| Formula | Symmetry | System | Theory | Remark | Result |
|---|---|---|---|---|---|
| PbSnMo6 | Pm-3 | - | r²SCAN | - | DOS within ~0.2 eV of EF 0.553 states/eV per atom |
| Fe3MnP4 | Pmm2 | - | LDA | - | DOS within ~0.2 eV of EF 0.776 states/eV per atom |
| Al3NiCu2 | P4mm | - | PBEsol | - | DOS within ~0.2 eV of EF 0.169 states/eV per atom |
| Cu4PdSr | P-6m2 | (0001) plane strained biaxially by +1.5%, remaining dimensions unchanged | AM05 | doubtful: the k-mesh, or the interpolation on it, may be too coarse | DOS within ~0.2 eV of EF 0.309 states/eV per atom |
| CdPd3 | Pm-3m | using the Pd3In cell parameters | HSE06 | - | DOS within ~0.2 eV of EF 0.548 states/eV per atom |
| antiperovskite InLa3N | - | biaxially strained by +3% in the (001) plane | PBEsol | - | DOS within ~0.2 eV of EF 0.536 states/eV per atom; strain energy per atom 21.06 meV per atom; mean in-plane normal stress in the tension-positive convention 4.131 GPa |
| Si5C3 | P-4m2 | at 1.5 GPa | LDA | doubtful | DOS within ~0.2 eV of EF 0.218 states/eV per atom |
| NiFe3Nb2 | R-3m | 120° magnetic order | WC | - | DOS within ~0.2 eV of EF 1.434 states/eV per atom; largest local magnetic moment (spin contribution) 0.868 μB; energy relative to the FM-initialized state 86.64 meV per Fe atom |
| AlGa2NAs2 | P-3m1 | using the In2AlNAs2 cell parameters | HSE12 | - | DOS within ~0.2 eV of EF 0.282 states/eV per atom |
| MgZnSSe | P2/m | at 9 GPa | r²SCAN | - | DOS within ~0.2 eV of EF 0.109 states/eV per atom |
| Ag3RbF6 | Cmmm | using the KAg3F6 cell parameters | PBEsol | - | DOS within ~0.2 eV of EF 0.411 states/eV per atom |
| Pt8Ti | I4/mmm | - | r2SCAN-L | - | DOS within ~0.2 eV of EF 0.955 states/eV per atom |